Simulation summary

PBEsol gives CoY3 in Cmcm (at 6 GPa) an average volume per atom of 22.5 Å³/atom. r2SCAN gives Ni4Pt3 in Immm (AFM, alternating (010) planes) an average volume per atom of 12.9 Å³/atom.